RaSrCuO3 [C2/m]
functional: r2SCAN+U
volume: 16.4 A^3/atom

Y3Mg2Ir2PdZn [Amm2]
functional: r2SCAN
volume: 20.2 A^3/atom

CuPdO3 [Cmmm]
functional: r2SCAN+U
volume: 10.6 A^3/atom

Sr2Pt3AuIn4 [P-4m2]
functional: r2SCAN
volume: 23.9 A^3/atom

KZr2Se6 [Immm]
functional: r2SCAN+rVV10
volume: 24.8 A^3/atom

Ca3Ru4Si4 [I-43m]
functional: r2SCAN
volume: 18.5 A^3/atom

HgInBr [P4/nmm]
functional: r2SCAN+rVV10
volume: 30.5 A^3/atom

KNiRuCl6 [P312]
functional: r2SCAN+U+rVV10
volume: 25.2 A^3/atom

Cs3SrSn2Br9 [P-3m1]
functional: r2SCAN+rVV10
volume: 39.8 A^3/atom

Pd5HgP [P4/mmm]
functional: r2SCAN
volume: 15.7 A^3/atom

Mn3Te8 [R-3]
functional: r2SCAN+rVV10
volume: 28.3 A^3/atom

MnIr2Ga4 [R-3m]
functional: r2SCAN
volume: 15.1 A^3/atom

CsLiCuBr4 [P-1]
functional: r2SCAN+rVV10
volume: 29.8 A^3/atom

Na3TmSc2Se6 [C2/m]
functional: r2SCAN
volume: 23.6 A^3/atom

MoMn5 [F-43m]
functional: r2SCAN
volume: 13.0 A^3/atom

BaSrGa2 [P4/mmm]
functional: r2SCAN
volume: 31.6 A^3/atom

Ba2MgSn6 [P-3m1]
functional: r2SCAN
volume: 30.4 A^3/atom

BaAg5Sn2 [Immm]
functional: r2SCAN
volume: 23.9 A^3/atom

Ra2YCu2CoO7 [Pmmm]
functional: r2SCAN+U
volume: 14.0 A^3/atom

Ba2VSe5 [Cm]
functional: r2SCAN+rVV10
volume: 29.8 A^3/atom

Ba2SrZn2Ga2 [R-3m]
functional: r2SCAN+rVV10
volume: 32.1 A^3/atom

ScIr5Ga4 [P4/mmm]
functional: r2SCAN
volume: 14.4 A^3/atom

Ba4GaBi [C2/c]
functional: r2SCAN
volume: 46.6 A^3/atom

Sc3Zr3FeSb2 [P-62m]
functional: r2SCAN
volume: 21.5 A^3/atom